DFT results

Crystal; Symmetry; Functional; Unscreened plasma frequency [eV]; Root-mean-square Fermi velocity [×10⁵ m/s]; Product of electrical resistivity ρ and carrier mean free path λ [×10⁻¹⁶ Ω m²]; Smallest principal plasma frequency [eV]; Maximum plasma energy ħω_p [eV]; ρλ along the most favorable axis [×10⁻¹⁶ Ω m²]
Co5Mg2B4; Fmmm; DFT (r2SCAN); 2.73; 3.55; 25.5; 1.75; 3.42; 16.8
Zr2HfAs3; Immm; DFT (r2SCAN); 5.59; 7.29; 11.9; 4.94; 6.24; 9.86
Y2La3; R-3m; DFT (r2SCAN); 3.03; 3.47; 20.0; 2.82; 3.14; 18.3
CuMnCaGe2; I-4m2; DFT (r2SCAN); 3.29; 6.14; 28.8; 1.53; 3.88; 20.8
Ti4AlGe7; I-4m2; DFT (r2SCAN); 2.31; 3.83; 37.2; 1.40; 2.65; 28.4
ZnOsTh2; P21/m; DFT (r2SCAN); 3.75; 4.51; 17.0; 3.51; 4.04; 14.9
Ag2Cl2F; Cc; DFT (r2SCAN); 1.62; 1.94; 39.5; 1.20; 1.99; 29.1
Sr2Ni5Ge4; Fmmm; DFT (r2SCAN); 3.73; 3.67; 13.8; 3.07; 4.41; 10.8